Computed values

1. low-density SiO2 glass, reaction Si-O + HF → Si-F + H-O of one molecule with one Si-O bond, attack at the Si of one SiO4 unit, 1.63 Å bond picked for low final-state energy, leaving O shared by 2 Si with a bridging angle of 160°: rev-vdW-DF2 on r²SCAN+rVV10 geometries (remark: barely checked against measurements; the glass is a bond-switching model; probably about 0.2 eV too low, to judge by coupled cluster on molecules) energy of the transition state with respect to the separated reactants (free molecule and glass) 0.57 eV, activation energy E_a from the lowest-energy pre-reaction state at the bond 0.96 eV
2. the gas-phase dissociative ionization e⁻ + MoF2(NH2) → MoF2 + NH2⁺ + 2 e⁻: PBE0-D3(BJ)//ωB97X-D3(BJ) (remark: not checked against measurements) minimum energy thermochemically required for the reaction at 0 K 14.80 eV
3. H interstitial defect in the vicinity of the orthorhombic Hf0.5Zr0.5O2(100)/a-SiO2 interface, 4.1 Å into the orthorhombic Hf0.5Zr0.5O2 from interface 1, bonded to 1 O at charge +1, bonded to 1 Hf + 1 Zr at charge -1, Fermi level at the VBM of orthorhombic Hf0.5Zr0.5O2, against H2 molecules: HSE06 (remark: one site in one model; not checked against measurements) defect formation energy in charge state +1 -2.74 eV, defect formation energy in charge state -1 5.08 eV
4. single Au adatom on a monolayer of Au adopting the in-plane lattice of W(110): transition-state theory on r²SCAN+rVV10 (remark: not checked against measurements; the added element's arrangement is assumed) adatom hop rate per path along the easy diffusion direction at 25 °C 8.7e+06 s⁻¹, adatom hop rate per path along the easy diffusion direction at 100 °C 9.1e+07 s⁻¹, adatom hop rate per path along the easy diffusion direction at 250 °C 1.3e+09 s⁻¹, adatom hop rate per path along the easy diffusion direction at 400 °C 5.8e+09 s⁻¹
5. CuAu-ordered Ga0.5Al0.5As, Zr replacing Ga, ordered alloy: DD-RSH-CAM (remark: this method missed its lab check on levels) E_ZPL (hole capture, initial charge 0) 1.27 eV, relaxation energy for hole capture in charge state 0 0.11 eV, free-to-bound emission peak (radiative hole capture, initial q = 0) 1.17 eV, PL band width W(300 K) for hole capture by the 0 state 0.18 eV
6. isolated neutral H–Lu diatomic system, most stable electronic state found, E = 0 for the dissociated atoms: scalar-relativistic r²SCAN (remark: not checked against measurements) interaction energy at a separation of 0.3 Å 484.3 eV, interaction energy at a separation of 0.35 Å 330.1 eV, interaction energy at a separation of 0.4 Å 233.5 eV, interaction energy at a separation of 0.45 Å 169.1 eV, interaction energy at a separation of 0.5 Å 124.6 eV, interaction energy at a separation of 0.6 Å 69.89 eV
7. surface-bound SiH3Br on silicon-terminated TaSi2(10-12): detailed balance with unit sticking on r²SCAN+rVV10//rev-vdW-DF2 (remark: the same calculation in rev-vdW-DF2 missed its lab check on binding energies) log10(k_des/s⁻¹) at 200 °C 12.1, log10(k_des/s⁻¹) at 300 °C 12.5, log10(k_des/s⁻¹) at 400 °C 12.8
8. diamond cubic Si [Fd-3m], Ga on Si's site next to In on Si's site, in its lowest form at each charge: HSE06 lowest eigenvalue of the elastic dipole tensor in charge state 0 (positive for lattice expansion) 1.1 eV, intermediate eigenvalue of the elastic dipole tensor in charge state 0 (positive for lattice expansion) 14.3 eV, largest eigenvalue of the defect force-dipole tensor at charge 0 (positive when the defect expands the lattice) 14.3 eV
9. surface reaction OH(ads) → H(ads) + O(ads) on Al/Rh-terminated RhAl(110): harmonic transition-state theory on rev-vdW-DF2 (remark: this method missed its lab check on barriers) log10 of the forward rate coefficient in s⁻¹ at 200 °C 5.5, log10 of the forward rate coefficient in s⁻¹ at 300 °C 6.8, log10 of the forward rate coefficient in s⁻¹ at 400 °C 7.7, log10 of the reverse rate constant in s⁻¹ at 300 °C, per site at unit coverages 2.8
10. amorphous mixed oxide of indium, gallium and zinc in the atomic proportions 10:1:1, In atom (bonded to 6 O at 2.10 to 2.43 Å), quenched structure 3, no defects: HSE06 on r²SCAN geometries (remark: such values missed their lab check, which had only other elements; a learned potential made the glass) ¹¹⁵In NQCC (C_Q) 268 MHz
11. a-InGaZnO4, O atom (bonded to 3 Ga; to 1 In and 2 Ga without the defect; 2.89 Å from the defect) at interstitial H (charge -1; as H on metal; nearest metals In at 1.8 Å, Zn at 2.0 Å, Ga at 2.9 Å, Ga at 3.0 Å and Ga at 3.2 Å): r2SCAN (remark: not checked against measurements; a learned potential made the glass; usually not the lowest form at this charge; includes a lasting rearrangement of the glass; without the cell's charged background, about 0.2 eV higher per unit of positive charge; with the core hole its sign may differ) initial-state contribution to the O 1s binding energy shift from the average over O atoms in the defect-free film -0.29 eV, defect-induced initial-state shift in the O 1s binding energy of the same atom -0.13 eV
12. CH3CCH adsorbed on Sc/Si-terminated ScSi(010) (axes c < a < b): rev-vdW-DF2 closest C(ads)–Si(surf) contact 1.93 Å, closest C(ads)–Sc(surf) contact 2.37 Å, maximum C-H bond length within the adsorbate 1.11 Å, maximum C-C bond length within the adsorbate 1.52 Å
13. clean NiSi(010) slab (Miller indices referred to the Pnma cell with b shortest), C atom (bonded to 3 H and C; one of 2 alike) of intact adsorbed iPrOH, adsorbate coverage of 0.89 per nm²: RPBE ΔSCF on r²SCAN+rVV10 geometries (remark: its lab check passed, but had no case like this; the thin slab distorts; the surface is metastable, as it has a lower form; the hole is probably overscreened in this small cell) C 1s binding energy (referenced to the Fermi level, calibrated to one measured line) 285.55 eV
14. a 6-atom Au cluster on bare α-Al2O3(0001), lowest form found, unreacted with the surface: r²SCAN+rVV10 (remark: this method missed its lab check; the flat form isn't level) energy gain per atom on clustering of isolated adatoms (positive if clustering is favorable) 1.54 eV, adatom detachment energy (one atom, final state an isolated adatom) 2.62 eV, formation energy per atom relative to the bulk metal 1.06 eV, binding energy per atom relative to free atoms (positive = bound) 2.76 eV, energy required to break up into separate 4- and 2-atom clusters on the surface 1.81 eV, energy required to break up into separate 3- and 3-atom clusters on the surface 2.41 eV
15. Ga on Sn's site in free-standing monolayer 1T-SnSe2: HSE06 (remark: not checked against measurements) ΔH_f for q = 0 with solid Ga and α-Sn as reservoirs 0.85 eV
16. the reaction SiClN(CH3)2* → SiN(CH3)2* + Cl* on Si/Ti-terminated Ti5Si3(0001): rev-vdW-DF2 (remark: this method missed its lab check; the program warned about an electronic state) barrier height from the adsorbed reactant to the transition state 1.21 eV